Crystal  System  Method  Remark  Result
parallel bilayer of CdI2-type PbCl2 midway between AbC AbC and AbC BcA stacking  site letters run upward through the stack, cations lowercase and anions uppercase  optB86b-vdW  not checked against measurements  ΔE_stack vs. AbC AbC 19.65 meV per unit cell; interlayer separation measured between the facing planes of atoms 2.905 angstrom
aqueous [WOF3(OH)2]²⁻ ion  oct., spin mult. 2  ωB97M-V/SMD//B3LYP-D4 with no outer waters  -  lowest W–F Wiberg bond index 0.41; WBI_max(W–F) 0.47; W–oxo Wiberg bond index 1.63; Wiberg bond index (WBI) between W and the hydroxo ligand 0.66